DFT results

Q: What does rev-vdW-DF2 give for nitrogen replacing oxygen in cubic MoBaO3 (16.7% N substitution)?
A: The N(E) within ~0.4 eV of EF is 0.346 states/eV per atom.

Q: What does revPBE+D3(BJ) give for magnesium replacing antimony in trigonal cesium antimony bromide in P-3m1, #164 (25% Mg substitution) (remark: doubtful)?
A: The net spin magnetic moment per cell is 0.060 μ_B and the largest local magnetic moment (spin contribution) is 0.007 μ_B.

Task: estimate the r²SCAN+D3(BJ) result for AlMgB4 in Immm, #71.
Answer: calculated E_gap 0.00 eV
When AlMgB4 (phase not stated) is measured, the band gap is 0 eV (a metal, no gap).

Task: estimate the PBEsol result for mercury replacing aluminum (site 2 of 2) in Al4CdO7 in C2/c, #15 (12.5% Hg substitution).
Answer: net spin magnetic moment per cell 1 μ_B and largest local magnetic moment (spin contribution) 0.175 μ_B

Task: estimate the r2SCAN result for zinc replacing gallium in ordered Ga0.5Al0.5P in P-4m2, #115 (1/8 substitution) (remark: doubtful).
Answer: energy of substitution 1.16 eV

Task: estimate the PBE result for SnCs4Te4 in P-43m, #215.
Answer: calculated E_gap 1.26 eV

Q: What does PBEsol give for a (001)-cut slab of gallium nitride (approximately 8 Å thick, with Al on the outermost Ga sites)?
A: The calculated min. direct gap is 2.534 eV.

Q: What does r2SCAN give for TaHf2S5Se in Cm, #8?
A: The N(E) within ~0.2 eV of EF is 0.281 states/eV per atom.

Task: estimate the HSE06 result for S substituting for F in LiF2H in R-3m (1 in 16) (remark: doubtful: the run may have ended in a false, metastable or unconverged electronic or spin state).
Answer: calculated largest energy gap near the Fermi level 5.344 eV, calculated E_LUMO − E_HOMO 0.000 eV and largest local magnetic moment (spin contribution) 0.562 μ_B

Task: estimate the PBE+D3(BJ) result for a sheet of Sn3S2Se4 in Cm (1 layer).
Answer: E_form -0.34 eV atom⁻¹

Task: estimate the LDA result for a nanosheet of 1T-titanium diselenide (3L).
Answer: cleaving energy 0.32 J m-2

Q: What does PBE give for HCdOCl in P63mc, #186?
A: The calculated largest energy gap near the Fermi level is 2.550 eV and the calculated E_LUMO − E_HOMO is 2.550 eV.

Task: estimate the PBEsol result for a nanosheet of tungsten ditelluride.
Answer: valence band maximum below the vacuum level 4.75 eV

Task: estimate the PBEsol result for Cs2GeI6 in Fm-3m, #225.
Answer: E_form -1.03 eV atom⁻¹

Q: What does PBE give for a neutral germanium-on-silicon antisite (site 1 of 2) in GeSi2N4 in P21/m, #11 (28-atom cell, chemical potentials of the pure elements)?
A: The E_f is 2.56 eV.

Task: estimate the PBE result for a neutral Ta interstitial in Ba2LaTaO6 in Pm (30-atom cell).
Answer: net spin magnetic moment per cell 0.999 μ_B and largest local magnetic moment (spin contribution) 0.396 μ_B

Task: estimate the PBE+D3 result for cadmium replacing lithium (11-fold site) in Li2Si in R-3m, #166 (1/16 substitution).
Answer: N(E) within ~0.4 eV of EF 0.186 states/eV per atom

Task: estimate the LDA result for VTiS4 in P2/m, #10 (remark: doubtful).
Answer: largest local magnetic moment (spin contribution) 0.000 μ_B

Q: What does PW91 give for an ordered Sc0.5In0.5N(11-20) slab in P3m1, #156 (7.1 Å thin film)?
A: The calculated E_gap is 1.35 eV.

Q: What does PBE give for an ordered Ga0.75Al0.25N(010) slab in C2/m, #12 (7.5 Å thin film)?
A: The vacuum work function is 4.69 eV.
Experimentally, Ga0.75Al0.25N (alloy, P63mc) has a work function of 3.2 eV (film, (0001) face, Si-doped n-type, Al/Ga-polarity, 20 nm strained on GaN, cleaned surface, UPS).

Q: What does r2SCAN give for a (100)-cut slab of ordered Zr0.5Ti0.5Si (thickness ≈ 8 Å, indices referred to the ordered cell, V substituted for the outermost Ti) (remark: doubtful)?
A: The vacuum work function is 3.94 eV.

Q: What does PBE+D3(BJ) give for a nanosheet of ordered Hf0.75Ti0.25S2 in P2/m, #10 (2L)?
A: The E_vac − E_CBM is 5.60 eV.

Task: estimate the PBE+D3(BJ) result for WNbS2Se2 in Cm, #8.
Answer: N(E) within ~0.2 eV of EF 0.493 states/eV per atom

Task: estimate the PBEsol result for Sb substituting for Ge (6-fold site) in Ge2SiN4 in Imma (1 in 8) (remark: doubtful).
Answer: volume change per atom 3.777 %